Simulation summary

At the revPBE level, an isolated sheet of NbWS₂Se₂ (remark: doubtful) shows a work function of 5.64 eV.
At the HSE03 level, orthorhombic ordered Sc₀.₈Al₀.₂N (Immm, no. 71) (+3% biaxial strain in the (001) plane) shows a computed smallest direct gap of 1.727 eV.
At the DFT (PBEsol) level, H2ZnSiO4 (Pm) shows a volume of 7.3 Å³ per atom.
According to PET-OMat-S (machine-learned potential), rocksalt TaN has a shear modulus (Hill average) of 73.56 GPa, a Young's modulus (Hill average) of 203.9 GPa, an elastic constant C11 of 599.5 GPa, an elastic constant C12 of 145.6 GPa and an elastic constant C44 of 26.24 GPa. When TaN (ε, P-62m) is measured, the Young's modulus is 575.65 GPa (293 K).